Formula & Space group & Functional & Result \\
\hline
MoSeF9 & P63 & r²SCAN+U+rVV10 & average volume per atom 14.4 A^3/atom \\
ZnTi2Se4 & Fd-3m & r2SCAN meta-GGA & compression modulus 73 GPa \\